Simulation summary

CH<sub>3</sub>-precovered Rh(211) (7.5 CH<sub>3</sub> per nm²) with adsorbed RhCl(CO)<sub>2</sub>, periodic surface cell of 1.07 square nanometres | rev-vdW-DF2 (remark: the layer rearranges into a higher form than its reference, and a lower one may exist) | minimum Rh-Rh bond length between adsorbate and surface: 2.59 Å | closest C(ads)–Rh(surf) contact: 2.00 Å | closest Cl(ads)–Rh(surf) contact: 2.42 Å | longest rhodium-carbon bond length in the adsorbate: 1.98 Å | d(C–O) in the adsorbate: 1.18 Å | d(Rh–Cl) in the adsorbate: 2.40 Å